First-principles data

1. hafnon (hafnium silicate), Y_Hf–Y_Hf center, charge 0, spin 1, about C2h symmetry, nucleus: O with 1 Si at 1.61 Å, 1 Y at 2.20 Å and 1 Hf at 2.23 Å, 2.91 Å from the atom with the most spin, mean of 4 alike: hybrid DFT (HSE06) principal ¹⁷O hyperfine value (smallest in size) -0.13 MHz, principal ¹⁷O hyperfine value (middle in size) 0.49 MHz, principal ¹⁷O hyperfine value (largest in size) -8.95 MHz, core-polarization part of the isotropic ¹⁷O hyperfine coupling 2.61 MHz
2. beta-gallium oxide, Zr_Ga–Fe_Ga center, charge +1, spin 5/2, on the Ga site with 6 O at a mean 2.00 Å and the Ga site with 6 O at a mean 2.00 Å, about C1 symmetry, nucleus: O with 1 Ga at 1.85 Å, 1 Fe at 2.01 Å and 1 Zr at 2.01 Å, 2.01 Å from the atom with the most spin: hybrid DFT (HSE06) principal ¹⁷O hyperfine value (smallest in size) -9.27 MHz, principal ¹⁷O hyperfine value (middle in size) -10.4 MHz, principal ¹⁷O hyperfine value (largest in size) -16.3 MHz, core-polarization part of the isotropic ¹⁷O hyperfine coupling 2.58 MHz
3. m-hafnium oxide, Ti_Hf–Si_Hf center, charge +1, spin 1/2, about C1 symmetry, nucleus: O with 1 Si at 1.77 Å and 2 Hf at 2.35 to 2.50 Å, with the most spin: hybrid DFT (HSE06) (remark: a lower, rearranged state exists) principal ¹⁷O hyperfine value (smallest in size) 16.8 MHz, principal ¹⁷O hyperfine value (middle in size) 17.0 MHz, principal ¹⁷O hyperfine value (largest in size) -218 MHz, core-polarization part of the isotropic ¹⁷O hyperfine coupling 67.3 MHz
4. rutile germanium dioxide, Os_Ge defect, charge +1, spin 3/2, about D2h symmetry, nucleus: O with 3 Ge at 1.88 to 1.90 Å, 3.92 Å from the atom with the most spin, mean of 8 alike: hybrid DFT (HSE06) (remark: the ground state is unsure) principal ¹⁷O hyperfine value (smallest in size) -0.32 MHz, principal ¹⁷O hyperfine value (middle in size) -0.35 MHz, principal ¹⁷O hyperfine value (largest in size) -1.37 MHz, core-polarization part of the isotropic ¹⁷O hyperfine coupling 0.16 MHz
5. monoclinic zirconia in P2₁/c, N_O–N_O center, charge +3, spin 1/2, on the O site with 3 Zr at a mean 2.09 Å and the O site with 3 Zr at a mean 2.09 Å, about C1 symmetry, nucleus: O with 4 Zr at 2.15 to 2.26 Å, 2.63 Å from the atom with the most spin: hybrid DFT (HSE06) principal ¹⁷O hyperfine value (smallest in size) -1.33 MHz, principal ¹⁷O hyperfine value (middle in size) -1.48 MHz, principal ¹⁷O hyperfine value (largest in size) -5.03 MHz, core-polarization part of the isotropic ¹⁷O hyperfine coupling 0.66 MHz
6. wurtzite ZnO in P63mc, Ir on Zn's site, charge +1, spin 1, about Cs symmetry, nucleus: O with 4 Zn at 1.95 to 1.97 Å, 4.97 Å from the atom with the most spin, mean of 2 alike: hybrid DFT (HSE06) principal ¹⁷O hyperfine value (smallest in size) -1.65 MHz, principal ¹⁷O hyperfine value (middle in size) -1.68 MHz, principal ¹⁷O hyperfine value (largest in size) -3.01 MHz, core-polarization part of the isotropic ¹⁷O hyperfine coupling 0.28 MHz
7. bixbyite In2O3 in Ia-3, N on O's site next to Ti on In's site, charge +3, spin 1/2, on the In site with 6 O at a mean 2.19 Å, about C1 symmetry, nucleus: O with 4 In at 2.09 to 2.30 Å, 3.24 Å from the atom with the most spin: hybrid DFT (HSE06) principal ¹⁷O hyperfine value (smallest in size) -0.39 MHz, principal ¹⁷O hyperfine value (middle in size) -0.50 MHz, principal ¹⁷O hyperfine value (largest in size) -6.49 MHz, core-polarization part of the isotropic ¹⁷O hyperfine coupling 1.57 MHz
8. alpha-alumina in R-3c, Hᵢ–La_Al center, charge 0, spin 1/2, about C1 symmetry, nucleus: O with 4 Al at 1.88 to 2.02 Å and 1 H at 2.00 Å, 2.0 Å from the atom with the most spin: hybrid DFT (HSE06) (remark: this charge is never the stable one) principal ¹⁷O hyperfine value (smallest in size) -35.5 MHz, principal ¹⁷O hyperfine value (middle in size) -35.6 MHz, principal ¹⁷O hyperfine value (largest in size) -66.3 MHz, core-polarization part of the isotropic ¹⁷O hyperfine coupling 7.60 MHz
9. α-quartz SiO2 in P3221, C on Si's site next to Hf on Si's site, charge +1, spin 1/2, about C1 symmetry, nucleus: O with 1 C at 1.30 Å and 1 Si at 1.69 Å, 2.74 Å from the atom with the most spin: hybrid DFT (HSE06) principal ¹⁷O hyperfine value (smallest in size) -6.91 MHz, principal ¹⁷O hyperfine value (middle in size) -7.08 MHz, principal ¹⁷O hyperfine value (largest in size) -13.7 MHz, core-polarization part of the isotropic ¹⁷O hyperfine coupling 1.38 MHz
10. anatase titanium dioxide in I4₁/amd, Mn_Ti defect, charge +1, spin 2, about Cs symmetry, nucleus: O with 3 Ti at 1.92 to 2.00 Å, 4.27 Å from the atom with the most spin, mean of 2 alike: hybrid DFT (HSE06) (remark: a lower, rearranged state exists; a state with opposed spins is lower; the ground state is unsure) principal ¹⁷O hyperfine value (smallest in size) -0.40 MHz, principal ¹⁷O hyperfine value (middle in size) -0.42 MHz, principal ¹⁷O hyperfine value (largest in size) -5.30 MHz, core-polarization part of the isotropic ¹⁷O hyperfine coupling 1.26 MHz
11. MgO in Fm-3m, B on Mg's site next to N on O's site, charge +1, spin 1/2, about Cs symmetry, nucleus: O with 6 Mg at 2.00 to 2.14 Å, 3.18 Å from the atom with the most spin, mean of 2 alike: hybrid DFT (HSE06) (remark: this charge is never the stable one) principal ¹⁷O hyperfine value (smallest in size) 1.04 MHz, principal ¹⁷O hyperfine value (middle in size) 1.06 MHz, principal ¹⁷O hyperfine value (largest in size) -1.49 MHz, core-polarization part of the isotropic ¹⁷O hyperfine coupling 0.47 MHz
12. hexagonal lanthanum oxide, Oᵢ–Oᵢ center, charge -1, spin 1/2, about C1 symmetry, nucleus: O with 1 O at 1.44 Å and 4 La at 2.47 to 3.11 Å, part of the defect, 5.64 Å from the atom with the most spin: hybrid DFT (HSE06) (remark: this charge is never the stable one) principal ¹⁷O hyperfine value (smallest in size) -0.12 MHz, principal ¹⁷O hyperfine value (middle in size) 0.16 MHz, principal ¹⁷O hyperfine value (largest in size) 0.26 MHz, core-polarization part of the isotropic ¹⁷O hyperfine coupling 0.00 MHz
13. HfZrO₄ (HZO) in Pc, Hᵢ–Al_Hf center, polar orthorhombic phase, Hf and Zr in alternate (001) planes, charge +1, spin 1/2, about C1 symmetry, nucleus: O with 1 Hf at 2.13 Å, 1 Al at 2.14 Å and 1 Zr at 2.28 Å, with the most spin: hybrid DFT (HSE06) (remark: a lower, rearranged state exists) principal ¹⁷O hyperfine value (smallest in size) 74.4 MHz, principal ¹⁷O hyperfine value (middle in size) 75.8 MHz, principal ¹⁷O hyperfine value (largest in size) -295 MHz, core-polarization part of the isotropic ¹⁷O hyperfine coupling 105 MHz
14. rutile SnO2 in P42/mnm, Tc on Sn's site, charge 0, spin 3/2, about D2h symmetry, nucleus: O with 3 Sn at 2.06 to 2.07 Å, 3.81 Å from the atom with the most spin, mean of 4 alike: hybrid DFT (HSE06) principal ¹⁷O hyperfine value (smallest in size) -1.49 MHz, principal ¹⁷O hyperfine value (middle in size) -1.74 MHz, principal ¹⁷O hyperfine value (largest in size) -2.48 MHz, core-polarization part of the isotropic ¹⁷O hyperfine coupling 0.21 MHz
15. cubic yttrium oxide in Ia-3, Bi_Y defect, charge -3, spin 1/2, on the Y site with 6 O at a mean 2.28 Å, about C1 symmetry, nucleus: O with 4 Y at 2.23 to 2.33 Å, 3.49 Å from the atom with the most spin: hybrid DFT (HSE06) (remark: this charge is never the stable one) principal ¹⁷O hyperfine value (smallest in size) -9.92 MHz, principal ¹⁷O hyperfine value (middle in size) -10.2 MHz, principal ¹⁷O hyperfine value (largest in size) -19.5 MHz, core-polarization part of the isotropic ¹⁷O hyperfine coupling 2.31 MHz